The Zr-Si pair (Zr$_\text{Al}$–Si$_\text{Al}$) in alpha-aluminum(III) oxide in R-3c, No. 167 (charge +1, spin 1/2, about C1 symmetry, nucleus: Al with 6 O at 1.83 to 2.03 Å, 3.53 Å from the atom with the most spin) was studied in r²SCAN on HSE06 geometries (remark: this charge is never the stable one), where its quadrupole coupling constant C$_{Q}$(²⁷Al) equals -6.95 MHz and its spin density integrated over the atom's Voronoi cell equals 0.005 electrons.
Within r²SCAN, polar orthorhombic (Pca21) Hf0.25Zr0.75O2 with Sr on 6.25% of the cation sites and compensating vacancies on 3.12% of the O sites (stress-free, one quasi-random Zr23Hf7Sr2O62 cell, lowest unconstrained path found for polarization reversal in 32 formula units) (remark: not checked against measurements) is found to have a ferroelectric switching barrier of 28.0 meV per formula unit.
Within PBEsol + non-self-consistent spin-orbit coupling on rescaled r²SCAN geometries, an unsupported nanowire of diameter 0.62 nm with its axis along [10-10], made of tantalum heminitride (Ta$_{2}$N) in P-3m1, No. 164 (12 atoms per repeat, as Ta8N4, 300 K, current along the wire) (remark: not checked against measurements; run without spin, though it may be magnetic) is found to have a ballistic conductance G with a rigid -0.2 eV shift of the Fermi level of 0.386 G₀, a ballistic conductance G with a rigid -0.1 eV shift of the Fermi level of 2.10 G₀, a ballistic conductance G with a rigid +0.1 eV shift of the Fermi level of 3.32 G₀ and a ballistic conductance G with a rigid +0.2 eV shift of the Fermi level of 2.31 G₀.
The Li-Ca pair (Li$_\text{Al}$–Ca$_\text{Al}$) in aluminium nitride (AlN) (charge -2, spin 1/2, about Cs symmetry, nucleus: Al with 4 N at 1.83 to 1.90 Å, 1.83 Å from the atom with the most spin, mean of 2 alike) was studied in DD-PBE0 on HSE06 geometries (remark: the isotropic part lacks core polarization), where its isotropic hyperfine parameter a for ²⁷Al equals -30.3 MHz and its axial part b of the aluminum-27 hyperfine interaction (A∥ = A$_{iso}$ + 2b) equals 0.85 MHz.
CH$_{3}$OH* → CH$_{2}$OH* + H* on Mo(321) precovered with 6.3 I/nm² (1.11 nm² cell) was studied in harmonic transition-state theory on rev-vdW-DF2 (remark: this method missed its lab check on clean surfaces' barriers; the layer rearranges into a higher form than its reference, and a lower one may exist), where its log10 k$_{f}$(200 °C) in s⁻¹ equals 2.6, its log10 k$_{f}$(300 °C) in s⁻¹ equals 4.2, its log10 k$_{f}$(400 °C) in s⁻¹ equals 5.4, its log10 of the reverse rate constant in s⁻¹ at 300 °C, per site at unit coverages equals 4.1 and its log10 of the reactive sticking coefficient at 300 °C, neglecting site blocking by the layer equals -6.5.
a substitutional scandium impurity at the Σ5 (210)[001] symmetric tilt grain boundary in face-centered cubic copper (one Sc atom per 0.14 nm² of boundary, pulled along its normal at 0 K with the lateral lattice held, 30-site bicrystal 3.6 Å across at its narrowest with boundaries 12 Å apart, strain counted from the clean bicrystal's length, tension positive) was studied in GGA-PBEsol, where its normal traction at 18% strain equals 13.0 GPa, its normal traction at 18.75% strain equals 13.0 GPa and its normal traction at 19.5% strain equals 11.2 GPa.
Within HSE06 on r²SCAN geometries, the recoil ejection of Zr from the surface of monoclinic ZrO$_{2}$ (-111) slab, initially bare and then modified by exchanging O for 2 F (3.0 per nm²) (kick along the outward normal to the Zr atom, which has 4 Zr-O and 3 Zr-F bonds to the surface and lies 1.76 Å below the highest atom, 1.33 nm² cell at 0 K) (remark: not checked against measurements; the free atom's calculated spin isn't the real one's) is found to have a rigid dissociation energy for loss of neutral Zr (no atoms relaxed) of 25.46 eV.
a Pca2_1 Hf$_{0.5}$Zr$_{0.5}$O$_{2}$(001) ferroelectric capacitor with TaC(110) top and bottom electrodes in short circuit (8 cation planes thick, ordered alloy, rock-salt TaC strained to fit the film, abrupt single-domain model, polarization counted from cubic fluorite, at the interface that the polarization points away from) was studied in r²SCAN+rVV10 (remark: not checked against measurements; the film reconstructed here), where its N$_{contacts}$/A for Hf(film)–Ta(electrode) equals 11.4 per nm², its shortest Hf(film)–Ta(electrode) distance equals 2.97 Å and its ⟨d⟩ of Hf(film)–Ta(electrode) contacts equals 3.55 Å.